Simulation summary

## Y8PdGe3Te4 (R-3m)
r²SCAN+rVV10 results
closest Y–Ge contact distance: 2.88 angstrom
closest Y–Pd contact distance: 2.90 angstrom
closest Y–Te contact distance: 3.13 angstrom

## VFe₅ (P4/mmm, #123)
r²SCAN results
first-neighbor distance r(Fe–Fe): 2.49 angstrom
closest V–Fe contact distance: 2.51 angstrom

## G-phase Sc₆Co₁₆Si₇
r²SCAN results
closest Co–Si contact distance: 2.32 angstrom
closest Sc–Co contact distance: 2.68 angstrom

## TiFePt₂ (I4/mmm, #139)
r²SCAN results
closest Fe–Pt contact distance: 2.73 angstrom
closest Ti–Pt contact distance: 2.73 angstrom

## BaRh₁₂P₆ (R3̄m, #166)
r²SCAN results
closest Rh–P contact distance: 2.29 angstrom
closest Ba–Rh contact distance: 3.57 angstrom

## Y6AgS4 (Cmcm)
r²SCAN results
closest Y–S contact distance: 2.73 angstrom
closest Ag–Y contact distance: 2.99 angstrom

## Li₆Co₂O₇ (P1̄, #2)
r²SCAN+U results
closest Co–O contact distance: 1.81 angstrom
closest Li–O contact distance: 1.90 angstrom

## Ni₂Pt (Fmm2, #42)
r²SCAN results
first-neighbor distance r(Ni–Ni): 2.43 angstrom
closest Ni–Pt contact distance: 2.51 angstrom